Relaxed structures from a DFT study of an adatom of Ni on free-standing monolayer GeS (puckered)

They can include metastable forms and reference structures, such as a clean host or a free molecule. Learned potentials proposed many of the starting structures, and made any amorphous part.

A slab (Ge50NiS50), relaxed in HSE06:
101
Lattice="17.7165 0 0 0 23.2662 0 0 0 19" pbc="T T F"
S 15.824 21.415 7.644
Ge 0.043 18.357 7.659
Ge 14.153 18.513 7.85
Ge 14.126 23.193 7.825
Ge -0.001 13.848 7.958
Ge 14.16 13.84 7.962
Ge 3.561 13.893 8.006
Ge 7.093 13.908 8.028
Ge 10.634 13.878 8.009
Ge 3.55 18.582 8.002
Ge 7.079 18.555 7.956
Ge 10.62 18.569 7.951
Ge 10.535 23.237 7.96
Ge 3.491 0.084 8.146
Ge 0.012 9.24 8.108
Ge 3.551 9.243 8.119
Ge 7.104 9.239 8.108
Ge 10.618 9.235 8.099
Ge 14.176 9.233 8.102
S 1.823 16.845 8.149
S 15.905 16.873 8.117
S 12.328 21.624 8.142
Ge 7.007 23.235 8.068
Ge 3.524 4.584 8.213
Ge 7.068 4.588 8.189
Ge 10.647 4.583 8.169
Ge 14.202 4.614 8.182
S 1.685 21.72 8.223
Ge 0.026 4.644 8.266
S 15.938 12.249 8.308
S 1.787 12.278 8.328
S 12.389 12.253 8.33
S 5.321 16.941 8.251
S 8.867 16.954 8.267
S 12.395 16.957 8.276
S 8.786 21.611 8.264
S 12.437 2.981 8.448
S 5.33 7.646 8.439
S 8.861 7.622 8.444
S 12.394 7.64 8.425
S 15.957 7.639 8.449
S 5.331 12.294 8.36
S 8.86 12.297 8.355
S 5.216 21.666 8.359
Ge 17.48 23.137 8.408
S 5.297 2.984 8.53
S 8.857 2.987 8.456
S 1.779 7.643 8.47
S 1.748 3.001 8.615
S 15.983 3.045 8.571
Ge 16.047 20.766 9.837
S 17.684 19.166 9.914
S 14.286 0.476 10.194
S 14.176 14.621 10.237
S 17.702 14.631 10.224
S 7.064 19.259 10.244
S 10.648 19.322 10.228
S 14.225 19.4 10.151
S 10.626 0.551 10.289
S 10.641 14.647 10.291
S 3.54 14.665 10.282
S 7.092 14.674 10.303
S 3.457 19.241 10.27
S 7.094 0.596 10.394
S 0.004 10.012 10.382
S 3.553 10.015 10.394
S 7.098 10.003 10.389
S 10.627 9.995 10.381
S 14.173 9.993 10.38
S 3.495 0.637 10.492
S 7.095 5.323 10.473
S 10.644 5.308 10.455
S 0.003 5.378 10.549
S 3.566 5.392 10.485
S 14.161 5.386 10.462
Ge 15.94 16.242 10.454
Ge 1.754 16.267 10.476
Ge 12.381 20.998 10.451
Ge 1.412 21.052 10.467
Ge 1.777 11.63 10.642
Ge 12.398 11.603 10.644
Ge 15.94 11.618 10.629
Ge 12.419 16.229 10.569
Ge 5.307 16.302 10.559
Ge 8.868 16.273 10.572
Ge 5.204 20.794 10.621
Ge 8.812 20.878 10.556
Ge 12.481 2.044 10.657
Ge 8.884 2.182 10.715
Ge 8.875 6.92 10.746
Ge 5.353 6.976 10.745
Ge 12.376 6.968 10.731
Ge 5.331 11.623 10.665
Ge 8.865 11.615 10.662
Ni 17.031 22.62 10.66
Ge 5.332 2.182 10.802
Ge 1.795 6.998 10.785
Ge 15.926 6.996 10.764
Ge 15.708 2.421 10.873
Ge 2 2.504 10.957
S 0.005 1.234 11.356

A slab (Ge50NiS50, charge -1, net moment 1 μB), relaxed in HSE06:
101
Lattice="17.7165 0 0 0 23.2662 0 0 0 19" pbc="T T F"
Ge -0.002 18.499 7.491
Ge 0 13.877 7.644
Ge 3.538 13.885 7.649
Ge 7.086 13.861 7.642
Ge 10.627 13.862 7.642
Ge 7.098 18.461 7.571
Ge 10.615 18.459 7.569
Ge 14.176 13.887 7.65
Ge 3.594 18.548 7.684
Ge 14.12 18.546 7.687
S 1.836 21.535 7.711
S 15.883 21.536 7.715
Ge -0.001 9.241 7.824
Ge 3.54 9.234 7.816
Ge 7.092 9.237 7.8
Ge 10.624 9.238 7.8
Ge 14.175 9.235 7.817
S 5.34 16.847 7.846
S 12.372 16.843 7.842
S 1.783 16.919 7.848
S 15.933 16.918 7.847
Ge 3.573 23.243 7.789
Ge 7.078 23.181 7.8
Ge 10.643 23.179 7.803
Ge 14.145 23.242 7.792
S 8.856 16.841 7.857
Ge 3.503 4.576 8.019
Ge 7.072 4.576 7.973
Ge 10.646 4.576 7.974
Ge 14.214 4.576 8.021
S 8.857 12.241 7.96
S 1.772 12.271 7.986
S 5.3 12.267 7.98
S 12.415 12.269 7.981
S 15.943 12.272 7.987
S 5.303 21.592 8.046
S 8.86 21.574 7.994
Ge 0 4.618 8.105
S 12.417 21.589 8.052
Ge 0.001 23.028 8.096
S 1.765 7.645 8.195
S 5.32 7.642 8.158
S 8.858 7.638 8.166
S 12.396 7.643 8.159
S 15.95 7.645 8.195
S 5.292 2.992 8.314
S 8.859 2.985 8.268
S 12.425 2.992 8.317
S 1.737 3.017 8.493
S 15.98 3.017 8.495
S 0 19.261 9.754
S 0 14.638 9.899
S 7.084 14.588 9.911
S 10.629 14.588 9.911
S 3.534 14.659 9.915
S 14.181 14.662 9.915
S 7.106 19.142 9.866
S 10.607 19.139 9.865
S 3.584 19.093 9.966
S 14.128 19.078 9.968
Ge 1.555 21.037 9.971
Ge 16.171 21.05 9.979
S 7.102 0.527 10.126
S 10.617 0.527 10.129
S -0.001 10.046 10.082
S 3.544 10.034 10.074
S 7.084 10.036 10.06
S 10.631 10.038 10.06
S 14.171 10.036 10.074
S 3.489 0.535 10.15
S 14.231 0.536 10.154
S 7.089 5.366 10.239
S 10.628 5.367 10.24
Ge 8.857 16.192 10.173
Ge 1.761 16.28 10.153
Ge 5.327 16.267 10.159
Ge 12.387 16.272 10.157
Ge 15.955 16.282 10.152
Ge 8.859 20.726 10.244
S 3.561 5.443 10.267
S 14.156 5.443 10.268
Ge 1.777 11.664 10.303
Ge 5.317 11.657 10.296
Ge 8.857 11.661 10.28
Ge 12.398 11.659 10.296
Ge 15.939 11.665 10.303
Ge 5.284 20.675 10.301
Ge 12.435 20.664 10.305
S 0 5.448 10.352
Ge 5.302 2.066 10.541
Ge 8.859 2.126 10.512
Ge 12.416 2.066 10.544
Ge 5.352 7.025 10.476
Ge 8.858 6.976 10.48
Ge 12.365 7.025 10.477
Ge 1.797 7.062 10.523
Ge 15.92 7.062 10.523
Ni 0.011 22.851 10.563
Ge 2.089 2.481 10.809
Ge 15.629 2.481 10.81
S 0.002 1.554 11.509

A slab (Ge50NiS50, charge -1, net moment 1 μB), relaxed in HSE06:
101
Lattice="17.7165 0 0 0 23.2662 0 0 0 19" pbc="T T F"
Ge 10.625 18.448 7.897
Ge 7.104 18.453 7.908
Ge 3.532 13.905 8.048
Ge 7.068 13.916 8.021
Ge 10.634 13.917 8.01
Ge 14.192 13.908 8.027
Ge 14.171 18.557 7.985
Ge 7.127 23.146 8.033
Ge 10.612 23.118 8.007
Ge 10.613 9.221 8.136
Ge 14.14 9.28 8.138
Ge 0.01 13.906 8.053
Ge 3.54 18.616 8.063
Ge 0.011 18.655 8.098
Ge 14.075 23.17 8.107
Ge 7.086 9.21 8.151
Ge 0.005 9.278 8.15
Ge 3.578 9.258 8.156
S 8.865 16.796 8.174
S 12.429 16.876 8.22
S 5.399 21.479 8.229
S 12.331 21.455 8.194
S 1.759 21.596 8.247
Ge 7.027 4.537 8.294
Ge 10.686 4.572 8.257
Ge 17.709 4.649 8.26
S 8.847 12.319 8.332
S 12.416 12.31 8.338
S 5.259 16.932 8.278
S 15.987 16.997 8.332
S 8.851 21.506 8.26
S 15.901 21.54 8.285
Ge 3.647 23.178 8.256
Ge 17.628 23.236 8.29
Ge 3.507 4.546 8.391
Ge 14.216 4.567 8.354
S 1.769 12.293 8.376
S 5.301 12.304 8.359
S 15.96 12.298 8.366
S 1.769 17.016 8.359
S 8.868 3.001 8.506
S 5.314 7.63 8.526
S 8.852 7.618 8.506
S 1.792 7.689 8.494
S 12.397 7.655 8.499
S 15.923 7.704 8.476
S 12.446 2.975 8.604
S 5.256 2.93 8.677
S 1.676 3.039 8.781
S 16.036 3.059 8.808
S 7.132 19.086 10.179
S 10.621 19.125 10.181
S 10.602 0.493 10.32
S 3.533 14.647 10.326
S 10.64 14.637 10.286
S 0.006 14.659 10.331
S 7.072 14.653 10.3
S 14.19 14.656 10.303
S 14.126 19.226 10.259
S 14.07 0.344 10.378
S 7.17 0.536 10.362
S -0.001 10.033 10.429
S 3.555 10.04 10.428
S 7.092 10.039 10.406
S 10.621 10.051 10.392
S 14.161 10.051 10.413
S 0.015 19.377 10.394
S 3.552 19.365 10.361
S 10.637 5.333 10.54
S 17.709 5.538 10.518
Ge 8.864 16.271 10.505
Ge 12.403 16.27 10.535
Ge 8.861 20.697 10.533
Ge 12.345 20.834 10.499
Ge 1.781 20.964 10.506
S 3.925 0.11 10.605
S 7.086 5.319 10.565
S 3.53 5.401 10.633
S 14.173 5.421 10.598
Ge 8.854 11.663 10.642
Ge 12.389 11.667 10.649
Ge 1.775 16.266 10.632
Ge 5.309 16.266 10.579
Ge 15.948 16.273 10.611
Ge 5.45 20.872 10.554
Ge 15.843 20.947 10.596
S 17.428 0.251 10.672
Ge 8.918 2.108 10.736
Ge 1.777 11.644 10.685
Ge 5.327 11.653 10.669
Ge 15.941 11.65 10.676
Ge 12.467 1.95 10.816
Ge 8.863 6.924 10.814
Ge 5.342 6.962 10.842
Ge 12.371 6.982 10.818
Ge 1.793 7.084 10.818
Ge 15.91 7.092 10.799
Ge 5.341 1.994 10.906
Ge 1.219 2.415 11.028
Ni 1.828 0.142 11.07
Ge 16.362 2.444 11.103

A slab (Ge50NiS50, charge -1, net moment 1 μB), relaxed in HSE06:
101
Lattice="17.7165 0 0 0 23.2662 0 0 0 19" pbc="T T F"
Ge 10.649 13.85 7.63
Ge 14.187 13.863 7.632
Ge 0.021 18.544 7.559
Ge 7.117 18.469 7.598
Ge 10.634 18.5 7.614
Ge 0.001 13.9 7.653
Ge 7.113 13.902 7.655
Ge 3.549 13.952 7.684
Ge 14.133 18.55 7.657
S 15.843 21.472 7.683
Ge 10.623 9.248 7.782
Ge 14.182 9.241 7.794
Ge 0.014 9.255 7.809
Ge 3.546 9.258 7.808
Ge 7.094 9.256 7.788
S 5.381 16.83 7.838
Ge 3.611 18.555 7.765
Ge 10.581 23.221 7.807
Ge 14.155 23.225 7.759
S 8.878 12.249 7.949
S 1.775 16.931 7.884
S 8.899 16.867 7.886
S 12.395 16.886 7.894
S 15.935 16.956 7.881
S 1.791 21.585 7.874
Ge 3.531 23.249 7.873
Ge 6.999 23.17 7.872
Ge 3.505 4.583 8.012
Ge 7.058 4.579 7.972
Ge 10.632 4.576 7.96
Ge 14.203 4.602 7.986
S 12.428 12.248 7.963
S 1.785 12.317 7.997
S 5.309 12.323 7.986
S 15.957 12.266 7.973
S 8.818 21.597 8.036
S 12.368 21.627 8.024
Ge 0.009 4.644 8.071
S 8.855 7.65 8.148
S 5.322 7.664 8.148
S 12.397 7.65 8.129
S 1.778 7.662 8.185
S 15.963 7.656 8.169
S 5.242 21.58 8.169
Ge 17.637 23.033 8.191
S 5.284 2.997 8.334
S 8.843 2.987 8.272
S 12.423 3 8.293
S 15.977 3.052 8.443
S 1.731 3.029 8.469
S 17.688 19.28 9.832
S 7.121 14.598 9.922
S 10.656 14.573 9.909
S 14.188 14.626 9.903
S 17.705 14.645 9.914
S 7.126 19.13 9.901
S 10.625 19.192 9.911
Ge 15.971 20.837 9.93
S 10.638 10.031 10.046
S 7.09 10.059 10.046
S 3.545 14.709 9.954
S 3.624 18.931 10.047
S 14.116 19.194 9.963
S 14.25 0.546 10.119
S 10.607 0.555 10.132
S 14.181 10.024 10.057
S 0.012 10.055 10.068
S 3.554 10.064 10.064
S 3.454 0.608 10.228
S 7.077 0.56 10.189
S 7.087 5.385 10.232
S 10.628 5.378 10.22
S 14.155 5.461 10.236
Ge 8.884 16.187 10.194
Ge 12.402 16.215 10.188
Ge 1.757 16.311 10.186
Ge 5.348 16.332 10.167
Ge 15.945 16.259 10.177
Ge 1.359 21.268 10.165
S 0.002 5.458 10.326
S 3.563 5.458 10.258
Ge 12.409 11.644 10.283
Ge 1.782 11.684 10.304
Ge 5.329 11.689 10.294
Ge 8.873 11.67 10.267
Ge 15.944 11.661 10.29
Ge 8.829 20.747 10.283
Ge 12.372 20.797 10.287
Ge 12.364 7.042 10.448
Ge 5.23 20.577 10.401
Ge 12.435 2.08 10.52
Ge 8.848 2.156 10.527
Ge 5.351 7.044 10.466
Ge 8.86 6.991 10.464
Ge 1.798 7.073 10.513
Ge 15.923 7.074 10.496
Ge 5.29 2.123 10.584
Ni 17.236 22.806 10.567
Ge 2.039 2.536 10.804
Ge 15.646 2.527 10.764
S 17.684 1.519 11.441

A slab (Ge50NiS50, charge -2), relaxed in HSE06:
101
Lattice="17.7165 0 0 0 23.2662 0 0 0 19" pbc="T T F"
Ge 7.07 13.843 7.498
Ge 10.605 13.844 7.497
Ge 7.086 18.421 7.485
Ge 10.591 18.421 7.484
Ge 3.506 13.932 7.566
Ge 14.17 13.935 7.566
Ge 17.697 13.934 7.578
Ge 17.696 18.662 7.638
Ge 3.51 9.241 7.72
Ge 14.167 9.241 7.719
Ge 17.697 9.248 7.739
Ge 7.06 9.254 7.692
Ge 10.616 9.255 7.692
S 5.343 16.794 7.709
S 8.838 16.796 7.742
S 12.332 16.791 7.707
Ge 14.091 18.546 7.692
Ge 3.586 18.551 7.695
S 8.837 12.189 7.78
S 5.252 12.278 7.841
S 12.424 12.28 7.839
S 1.732 16.98 7.828
S 15.946 16.977 7.824
S 1.815 21.54 7.815
S 15.86 21.538 7.803
Ge 7.025 23.129 7.821
Ge 10.651 23.127 7.819
Ge 3.543 23.189 7.815
Ge 14.131 23.186 7.807
Ge 7.056 4.571 7.925
Ge 10.621 4.573 7.924
S 1.746 12.305 7.887
S 15.931 12.307 7.887
Ge 3.48 4.566 7.985
Ge 14.197 4.568 7.984
S 8.837 21.555 7.989
Ge 17.697 4.601 8.067
S 1.74 7.65 8.115
S 5.291 7.651 8.064
S 8.839 7.667 8.062
S 12.386 7.652 8.064
S 15.936 7.65 8.115
S 5.27 21.538 8.103
S 12.406 21.535 8.099
S 8.839 2.984 8.243
Ge 17.693 23.076 8.185
S 5.28 3.004 8.295
S 12.397 3.005 8.291
S 1.72 3.016 8.478
S 15.957 3.017 8.478
S 7.072 14.517 9.76
S 10.604 14.516 9.759
S 17.697 14.649 9.832
S 3.518 14.682 9.83
S 14.158 14.684 9.831
S 7.113 19.063 9.794
S 10.565 19.063 9.793
S 7.056 10.066 9.937
S 10.621 10.068 9.936
S 17.692 19.307 9.916
S 3.519 10.058 9.963
S 14.157 10.06 9.962
S 17.696 10.074 9.984
Ge 8.84 16.103 10.048
Ge 5.33 16.284 10.031
Ge 12.347 16.287 10.03
S 3.655 18.873 9.981
S 14.019 18.865 9.979
S 7.083 0.53 10.132
S 10.596 0.529 10.13
Ge 8.838 11.703 10.109
Ge 1.743 16.308 10.106
Ge 15.935 16.309 10.104
Ge 16.211 21.206 10.144
S 3.494 0.573 10.172
S 14.184 0.573 10.163
S 7.074 5.416 10.172
S 10.603 5.416 10.172
S 3.542 5.476 10.216
S 14.134 5.476 10.216
Ge 1.757 11.695 10.193
Ge 5.291 11.692 10.157
Ge 12.385 11.694 10.156
Ge 15.919 11.696 10.192
Ge 8.838 20.641 10.207
Ge 1.453 21.208 10.153
S 17.696 5.477 10.3
Ge 5.255 20.523 10.326
Ge 12.425 20.522 10.323
Ge 8.839 7.032 10.382
Ge 1.774 7.09 10.447
Ge 5.329 7.066 10.387
Ge 12.348 7.066 10.387
Ge 15.902 7.09 10.447
Ge 5.296 2.088 10.533
Ge 8.84 2.122 10.491
Ge 12.384 2.087 10.529
Ni 17.689 22.951 10.475
Ge 2.056 2.483 10.806
Ge 15.62 2.484 10.806
S 17.696 1.565 11.516

A slab (Ge50NiS50, charge -2), relaxed in HSE06:
101
Lattice="17.7165 0 0 0 23.2662 0 0 0 19" pbc="T T F"
Ge 7.09 13.867 7.505
Ge 10.627 13.867 7.505
Ge 7.106 18.442 7.483
Ge 10.611 18.442 7.483
Ge 0 13.957 7.587
Ge 3.526 13.957 7.573
Ge 14.191 13.957 7.574
Ge 0 18.685 7.637
Ge 0 9.275 7.75
Ge 3.53 9.267 7.73
Ge 7.08 9.28 7.701
Ge 10.637 9.281 7.702
Ge 14.187 9.267 7.73
S 5.363 16.815 7.709
S 8.859 16.817 7.742
S 12.354 16.815 7.709
Ge 3.606 18.571 7.692
Ge 14.111 18.571 7.693
S 8.859 12.214 7.789
S 5.272 12.303 7.849
S 12.445 12.303 7.85
S 1.751 17.002 7.827
S 15.966 17.002 7.828
S 1.835 21.566 7.805
S 15.883 21.566 7.806
Ge 7.046 23.15 7.815
Ge 3.567 23.21 7.806
Ge 10.671 23.15 7.816
Ge 14.15 23.211 7.807
Ge 7.076 4.599 7.928
Ge 10.641 4.599 7.928
S 1.766 12.329 7.897
S 15.951 12.329 7.897
Ge 3.499 4.592 7.99
Ge 14.218 4.591 7.989
S 8.858 21.577 7.984
Ge 0 4.622 8.071
S 1.76 7.677 8.124
S 5.311 7.678 8.072
S 8.859 7.692 8.07
S 12.406 7.678 8.073
S 15.957 7.677 8.124
S 5.292 21.558 8.096
S 12.425 21.558 8.096
S 8.858 3.011 8.244
Ge 0.001 23.104 8.185
S 5.301 3.031 8.294
S 12.416 3.03 8.294
S 1.741 3.039 8.482
S 15.976 3.039 8.482
S 7.092 14.543 9.766
S 10.625 14.543 9.766
S 0 14.676 9.839
S 3.538 14.71 9.836
S 14.179 14.709 9.837
S 7.132 19.086 9.791
S 10.584 19.086 9.791
S 7.076 10.092 9.946
S 10.641 10.092 9.946
S 0.001 19.335 9.913
S 0 10.1 9.996
S 3.539 10.084 9.974
S 14.178 10.084 9.974
Ge 5.35 16.312 10.033
Ge 12.367 16.312 10.033
S 3.676 18.894 9.979
S 14.041 18.895 9.979
S 7.102 0.551 10.126
S 10.614 0.551 10.127
Ge 8.858 11.728 10.118
Ge 8.858 16.131 10.05
Ge 1.762 16.337 10.108
Ge 15.955 16.337 10.108
Ge 1.481 21.234 10.145
Ge 16.237 21.234 10.146
S 3.515 0.594 10.162
S 14.201 0.594 10.163
S 7.094 5.44 10.177
S 10.623 5.44 10.177
S 3.563 5.499 10.222
S 14.154 5.498 10.221
Ge 1.778 11.721 10.203
Ge 5.311 11.718 10.166
Ge 12.405 11.718 10.167
Ge 15.939 11.721 10.203
Ge 8.858 20.664 10.203
S 0 5.498 10.304
Ge 5.274 20.548 10.322
Ge 12.442 20.548 10.322
Ge 5.348 7.089 10.395
Ge 8.859 7.055 10.39
Ge 12.369 7.089 10.395
Ge 5.314 2.108 10.529
Ge 8.858 2.142 10.49
Ge 12.402 2.108 10.53
Ge 1.793 7.112 10.455
Ge 15.924 7.111 10.455
Ni 0.001 22.977 10.475
Ge 2.079 2.503 10.81
Ge 15.638 2.502 10.81
S 0 1.59 11.517

A slab (Ge50NiS50, charge +2), relaxed in rev-vdW-DF2:
101
Lattice="18.3517 0 0 0 21.881 0 0 0 19" pbc="T T F"
S 1.908 2.864 8.021
Ge 18.309 4.466 7.964
Ge 3.82 4.555 8.014
S 16.444 2.772 8.086
Ge 7.442 4.517 8.114
Ge 10.988 4.469 8.116
Ge 14.581 4.48 8.059
Ge 3.672 0.027 8.204
Ge 14.667 21.837 8.196
Ge 7.345 21.868 8.211
Ge 11.002 21.857 8.22
S 12.801 2.812 8.347
S 5.598 2.885 8.302
Ge 3.637 8.817 8.263
Ge 14.704 8.832 8.283
Ge 18.342 8.809 8.301
Ge 7.355 8.859 8.298
Ge 11.063 8.879 8.301
Ge 0.001 0.099 8.378
S 9.189 2.825 8.418
S 5.475 7.14 8.408
S 9.206 7.249 8.431
Ge 3.664 13.15 8.392
Ge 7.334 13.11 8.391
Ge 10.993 13.112 8.401
Ge 0.003 13.166 8.38
Ge 14.698 13.165 8.389
Ge 0.007 17.505 8.384
Ge 3.669 17.495 8.385
Ge 7.323 17.504 8.385
Ge 11.002 17.492 8.378
Ge 14.67 17.469 8.367
S 1.82 7.122 8.493
S 16.523 7.144 8.515
S 12.885 7.179 8.468
S 9.167 20.231 8.549
S 9.151 11.414 8.631
S 1.83 11.508 8.612
S 5.498 11.483 8.624
S 12.852 11.511 8.616
S 16.527 11.513 8.617
S 12.825 15.834 8.648
S 12.86 20.244 8.576
S 1.834 20.345 8.619
S 5.46 20.301 8.598
S 16.535 20.299 8.588
S 1.834 15.868 8.67
S 5.5 15.86 8.665
S 9.159 15.884 8.674
S 16.528 15.869 8.662
Ge 2.205 2.675 10.317
Ge 16.327 2.276 10.371
S 18.328 4.901 10.415
S 7.354 0.658 10.541
S 3.684 0.917 10.55
S 3.585 4.757 10.472
S 14.715 4.837 10.472
S 11.024 5.006 10.498
S 7.387 5.071 10.509
S 11.007 0.639 10.557
S 14.627 0.744 10.576
S 3.646 9.263 10.645
Ge 5.675 2.427 10.7
Ge 12.733 2.375 10.739
Ge 5.612 6.688 10.738
S 7.287 9.179 10.713
S 0.005 9.265 10.671
S 11.046 9.269 10.705
S 14.701 9.288 10.666
S 0.007 18.131 10.745
S 3.661 18.1 10.743
S 7.316 18.126 10.743
S 11.006 18.104 10.738
S 14.675 18.065 10.722
S 18.181 0.687 10.766
Ge 9.193 2.279 10.796
Ge 1.854 6.527 10.818
Ge 16.434 6.541 10.845
Ge 12.87 6.57 10.803
Ge 9.246 6.695 10.791
S 7.338 13.644 10.756
S 10.987 13.632 10.768
S 0.003 13.666 10.756
S 3.669 13.656 10.765
S 14.684 13.668 10.763
Ge 9.168 19.759 10.939
Ni 0.073 2.847 11.035
Ge 1.823 10.92 10.961
Ge 5.472 10.889 10.974
Ge 9.172 10.861 10.982
Ge 12.88 10.938 10.975
Ge 16.533 10.926 10.969
Ge 1.836 15.3 11.036
Ge 5.505 15.29 11.029
Ge 9.162 15.284 11.036
Ge 12.831 15.288 11.017
Ge 16.523 15.307 11.031
Ge 5.487 19.741 10.978
Ge 12.848 19.706 10.958
Ge 16.49 19.726 10.97
Ge 1.847 19.753 10.989

A slab (Ge50NiS50, charge +1, net moment 1 μB), relaxed in rev-vdW-DF2:
101
Lattice="18.3517 0 0 0 21.881 0 0 0 19" pbc="T T F"
Ge 0.001 4.415 7.748
Ge 0 21.724 7.68
Ge 0 17.464 7.85
Ge 3.657 0.007 7.882
Ge 14.696 0.008 7.882
Ge 7.335 0.063 7.931
Ge 11.018 0.064 7.931
Ge 7.35 4.402 7.882
Ge 11.001 4.403 7.881
Ge 3.695 4.451 7.865
Ge 14.656 4.452 7.864
Ge 0 8.819 7.877
Ge 3.695 8.791 7.867
Ge 7.351 8.762 7.884
Ge 11 8.762 7.884
Ge 14.656 8.792 7.866
Ge 0 13.131 7.861
Ge 3.688 13.131 7.872
Ge 7.353 13.126 7.887
Ge 10.999 13.126 7.887
Ge 14.663 13.131 7.872
Ge 3.692 17.484 7.87
Ge 7.346 17.529 7.91
Ge 11.007 17.529 7.91
Ge 14.66 17.484 7.87
S 1.823 2.787 8.041
S 16.529 2.788 8.038
S 5.486 2.776 8.122
S 9.176 2.752 8.145
S 12.865 2.777 8.121
S 5.508 7.124 8.125
S 9.175 7.109 8.133
S 12.843 7.124 8.124
S 1.838 7.163 8.122
S 16.513 7.163 8.122
S 1.845 11.494 8.114
S 5.519 11.486 8.13
S 9.176 11.477 8.138
S 12.832 11.486 8.129
S 16.507 11.494 8.114
S 1.849 15.847 8.108
S 16.502 15.846 8.108
S 5.535 15.864 8.143
S 12.817 15.863 8.143
S 1.863 20.18 8.069
S 16.489 20.18 8.07
S 9.176 15.901 8.165
S 5.486 20.297 8.179
S 9.177 20.312 8.181
S 12.867 20.299 8.181
S 0 0.43 10.043
S -0.001 5.083 10.125
S 7.334 4.934 10.247
S 11.017 4.934 10.247
S 3.656 4.957 10.229
S 14.695 4.957 10.228
S 0 9.332 10.234
S 3.674 9.315 10.231
S 7.341 9.293 10.249
S 11.01 9.293 10.249
S 14.677 9.315 10.23
S 0 13.669 10.222
S 3.681 13.672 10.235
S 14.671 13.672 10.235
S 0 18.017 10.213
S 3.673 18.032 10.235
S 14.679 18.032 10.235
S 3.591 0.634 10.269
S 7.308 0.621 10.289
S 11.044 0.623 10.289
S 14.762 0.637 10.271
Ge 1.728 2.128 10.309
Ge 16.626 2.129 10.304
S 7.35 13.67 10.253
S 11.001 13.669 10.253
S 7.337 18.096 10.275
S 11.015 18.096 10.275
Ge 9.176 2.249 10.518
Ge 5.489 2.286 10.491
Ge 12.862 2.289 10.49
Ge 5.517 6.59 10.488
Ge 9.175 6.579 10.494
Ge 12.835 6.59 10.487
Ge 1.914 6.68 10.476
Ge 16.437 6.681 10.475
Ge 5.52 10.948 10.492
Ge 9.176 10.936 10.501
Ge 12.831 10.948 10.492
Ge 1.843 10.972 10.478
Ge 16.508 10.972 10.478
Ge 1.84 15.306 10.475
Ge 5.516 15.308 10.502
Ge 9.176 15.308 10.522
Ge 12.836 15.307 10.503
Ge 16.511 15.306 10.475
Ge 1.83 19.649 10.453
Ge 16.522 19.649 10.454
Ge 5.487 19.692 10.531
Ge 9.176 19.739 10.534
Ge 12.865 19.691 10.532
Ni -0.001 3.312 11.32

A slab (Ge50NiS50), relaxed in rev-vdW-DF2:
101
Lattice="18.3517 0 0 0 21.881 0 0 0 19" pbc="T T F"
S 16.424 20.084 7.532
Ge 0.044 17.324 7.574
Ge 14.655 17.471 7.715
Ge 14.654 0.004 7.795
Ge 14.651 13.046 7.758
Ge 3.698 13.125 7.839
Ge 11.001 13.114 7.829
Ge 18.35 13.075 7.786
Ge 10.995 17.545 7.843
Ge 10.932 0.061 7.926
Ge 0.012 8.744 7.927
Ge 7.357 8.719 7.934
Ge 10.974 8.717 7.914
Ge 14.669 8.732 7.918
Ge 7.336 13.16 7.865
S 16.469 15.798 7.899
Ge 7.327 17.541 7.869
Ge 3.656 17.567 7.944
Ge 7.251 0.025 8.034
Ge 3.681 8.746 7.952
S 16.501 11.431 8.045
S 1.876 15.763 7.962
S 12.798 20.298 8.026
Ge 3.598 0.116 8.134
Ge 3.622 4.336 8.109
Ge 7.303 4.357 8.082
Ge 11.023 4.356 8.053
Ge 14.711 4.401 8.069
S 12.809 11.429 8.059
S 1.854 11.474 8.079
S 5.529 11.486 8.123
S 9.168 11.508 8.101
S 5.498 15.897 8.052
S 9.181 15.896 8.065
S 12.831 15.883 8.057
Ge 0.016 4.41 8.159
S 5.518 7.102 8.211
S 9.164 7.054 8.227
S 12.818 7.103 8.188
S 16.526 7.112 8.217
S 9.123 20.283 8.163
S 1.713 20.37 8.199
S 9.161 2.729 8.288
S 12.889 2.726 8.284
S 1.846 7.118 8.253
S 5.408 20.291 8.263
Ge 18.135 21.828 8.341
S 5.46 2.717 8.383
S 1.78 2.71 8.5
S 16.548 2.802 8.451
Ge 16.624 19.497 9.778
S 18.29 17.871 9.927
S 14.662 13.639 10.102
S 18.316 13.661 10.126
S 14.754 18.158 10.104
S 14.808 0.368 10.213
S 3.668 13.711 10.189
S 7.341 13.741 10.207
S 11.022 13.693 10.186
S 7.335 18.008 10.238
S 11.048 18.086 10.198
S 11.022 0.48 10.315
S 7.354 9.341 10.275
S 10.985 9.34 10.255
S 14.662 9.333 10.257
S 0 9.364 10.264
S 3.684 9.361 10.291
Ge 1.821 15.327 10.338
Ge 16.491 15.287 10.296
S 3.597 17.956 10.29
S 7.343 0.508 10.412
S 7.338 4.936 10.423
S 11.026 4.921 10.396
S 3.696 5.048 10.428
S 14.652 5.062 10.399
Ge 12.822 10.976 10.438
Ge 16.498 10.994 10.43
Ge 12.855 15.29 10.402
Ge 5.474 15.415 10.42
Ge 9.174 15.358 10.427
Ge 12.847 19.801 10.384
S 3.616 0.52 10.525
S 18.344 5.027 10.493
Ge 1.841 11.01 10.456
Ge 5.529 10.998 10.488
Ge 9.17 10.996 10.471
Ge 9.149 19.66 10.505
Ge 1.332 19.879 10.515
Ge 12.945 2.004 10.584
Ge 9.185 2.148 10.63
Ge 9.189 6.561 10.602
Ge 1.85 6.684 10.635
Ge 5.546 6.651 10.588
Ge 12.8 6.654 10.568
Ge 16.494 6.696 10.601
Ge 5.381 19.554 10.586
Ni 17.641 21.335 10.609
Ge 5.506 2.118 10.735
Ge 16.312 2.385 10.827
Ge 2.058 2.45 10.893
S 0.011 1.242 11.468
